Calculated properties

Formula  Space group  System  Theory  Result
NaHfGa8  C2/m  (010) surface, 6.7 Å film  GGA-PBEsol  mean distance to the nearest neighbour 2.680 Å; distance between the film's outermost nuclei 5.574 Å; shortest distance between two atoms 2.545 Å
PbSnO2Cl2  Pc  -  rev-vdW-DF2  lattice constant a 6.347 Å; lattice constant b 6.365 Å; lattice constant c 6.408 Å; density 5.623 g/cm³; mean distance to the nearest neighbour 2.217 Å; β of the conventional cell 101.9 °
ordered HgSe0.5Te0.5  P3m1  -  PBE0  computed widest gap near the Fermi level 0.925 eV; computed gap between filled and empty levels 0.925 eV
α-lead(II) oxide  P4/nmm  neutral Pb vacancy, (001)-oriented, in-plane biaxial strain of -1.5%, supercell size 32 atoms  rev-vdW-DF2  mean outward shift of the defect site's first shell of neighbours 0.225 Å; largest shift of a host atom 0.229 Å
ordered W0.5Mo0.5S2  Cm  isolated sheet, 1-layer  optB88-vdW  electron affinity 4.39 eV
AsPNb2O8  Pc  -  GGA-PBEsol  mean distance from As to its 3 nearest neighbours 1.887 Å; mean distance from P to its 3 nearest neighbours 1.682 Å
ordered SnS1.5Te0.5 (110)  Imm2  slab thickness = 10.9 Å  GGA-PBE  surface energy 0.21 J/m2
Al3BAs4 (11-20)  R3m  slab thickness = 9.6 Å  DFT-LDA  mean distance to the nearest neighbour 2.277 Å; distance between the film's outermost nuclei 8.522 Å; shortest distance between two atoms 2.019 Å